Calculations on solid Sm(diglyme)(hfac)3 (molecular crystal, space group P21/c, 4 formula units per primitive cell, an ordered model of a disordered crystal) with rev-vdW-DF2 yield a mean Sm-O bond length of 2.464 Å, a shortest intermolecular C-H contact of 2.70 Å, a shortest intermolecular F-H contact of 2.43 Å and a shortest intermolecular F-C contact of 3.07 Å.